DFT results

a-InGaZnO4 at a low density of 5.53 g/cm³, O atom (bonded to 1 In and 2 Ga; 3.05 Å from the defect) at interstitial H (charge -1; as H on metal; nearest metals Ga at 1.6 Å, Zn at 1.7 Å, Ga at 3.1 Å, Ga at 3.1 Å and Ga at 3.1 Å) / DFT-r2SCAN (remark: not checked against measurements; a learned potential made the glass; usually not the lowest form at this charge; without the cell's charged background, about 0.2 eV higher per unit of positive charge; with the core hole its sign may differ) / initial-state O 1s core-level shift (CLS) from the mean O binding energy in the defect-free film: -0.03 eV / O 1s binding energy shift in the initial-state approximation, relative to the same atom without the defect: -0.04 eV